alpha-quartz silicon(IV) oxide (No. 154), tin dopant on a silicon site adjacent to a carbon dopant on a silicon site, charge 0, C1 symmetry, local vibrational mode: the 2nd highest of 5, in a phonon gap
functional: RPBE at r2SCAN's lattice
remark: its lab check passed, but had no case like this; the structure may be metastable in r2SCAN
harm. freq.: 960 cm^-1